DFT results

crystal & case & theory & remark & vibrational frequency in the harmonic approximation [cm-1] \\
\hline
Si(100)-(2×1), with one H on each dimer atom & band of the Si-H stretch of SiH bonded to three Si (one mode per cell) at the reacting site after the step Si-H* + MoO2Cl2 → Si-MoO2Cl* + HCl, 1.2 nm² cell & DFT (PBEsol) & the product may have lower forms & 2115 \\